We ran r2SCAN with HSE06 band edges on N vacancy in Zn2VN3 [Cmc21] (site 8b at 0.15 0.18 0.39) and found that its (2+/3+) triple donor level above the valence band is 0.14 eV, its (2+/3+) triple donor level below the conduction band is 2.20 eV, its (+/2+) double donor level above the valence band is 0.80 eV, its (+/2+) double donor level below the conduction band is 1.55 eV, its (0/+) donor level above the valence band is 1.75 eV and its (0/+) donor level below the conduction band is 0.60 eV.

We ran hybrid DFT (HSE06) on the (0001) trigonal SrRh2O6 surface [#162] (half a layer of Sr termination above 3 O, from the bulk band edges) and found that its ionization potential is 4.23 eV.

When Li on Zn's site in Zn3SeS2 [Cc] (site 4a at 0.02 0.24 0.5, in the growth that favours it most) is calculated with r2SCAN with HSE06 band edges, the formation energy at the VBM for charge state +1 is 1.79 eV, the formation energy at the VBM for charge state 0 is 1.34 eV and the formation energy at the VBM for charge state -1 is 1.43 eV.

We ran DFT (r2SCAN) on the Co_Mn + Mn_Co antisite pair in Heusler Co2MnGa (charge: 0) and found that its site-exchange energy for two neighboring atoms is -0.15 eV.